Calculated properties

TaPt3 (space group Pmmn) | PBEsol + spin-orbit coupling | ħω_ph at 50% of cumulative ρ(77 K) 13 meV